DFT results

According to r²SCAN+rVV10, monoclinic RhSbSe4 (space group No. 12) (at 600 K) has a phononic part of the thermal conductivity for heat flow along the crystallographic a axis of 1.2 W m⁻¹ K⁻¹, a κ_lat (b axis) of 12 W m⁻¹ K⁻¹ and a lattice part of the thermal conductivity along c of 10 W m⁻¹ K⁻¹.